Simulation summary

* Sc5In2N7 [C2/m]: PW91 (remark: doubtful) harmonic mean of the directional hole effective masses 0.660 m₀
* CuBS2 [I-42d], +2.4% biaxial strain in the (001) plane, other dimensions held: GLLB-SC harmonic mean of the directional hole effective masses 0.610 m₀
* Mo2SSe3 [Pmn21]: GFN1-xTB (tight binding) (remark: doubtful: it relaxed to a cell whose proportions differ from the given one's by over 8%) harmonic mean of the directional hole effective masses 1.443 m₀
* manganese thiophosphate [C2/m], -1.5% uniaxial strain along [010]: LDA (remark: doubtful) harmonic mean of the directional hole effective masses 1.027 m₀
* tellurium(II) chloride [P42/mnm]: rev-vdW-DF2 harmonic mean of the directional hole effective masses 1.251 m₀
* Hf3SiO8 [C2/m], +1% biaxial strain in the (010) plane: GGA-PBE harmonic mean of the directional hole effective masses 2.484 m₀, total energy per atom referenced to zero strain 2.331 meV/atom, average in-plane stress (tensile positive) 3.542 GPa
* double perovskite Sr2ZnTeO6 [I4/m]: PBE+U+D3(BJ) (remark: doubtful) harmonic mean of the directional hole effective masses 1.840 m₀
* HfZrGe2O8 [C222]: r²SCAN (remark: doubtful) harmonic mean of the directional hole effective masses 4.124 m₀
* ordered W0.5Mo0.5S2 [P-6m2], +1.5% biaxial strain in the (0001) plane: GFN1-xTB (tight binding) (remark: doubtful: it relaxed to a cell whose proportions differ from the given one's by over 8%) harmonic mean of the directional hole effective masses 0.675 m₀, total energy per atom referenced to zero strain 5.033 meV/atom, average in-plane stress (tensile positive) 3.036 GPa
* GaInO3 [R-3c]: SCAN (remark: doubtful) harmonic mean of the directional hole effective masses 1.295 m₀
* Cd5SSe3Te [Imm2]: r²SCAN harmonic mean of the directional hole effective masses 0.267 m₀
* Li2TiGeO5 [P4/nmm], at 15 GPa: LDA harmonic mean of the directional hole effective masses 1.321 m₀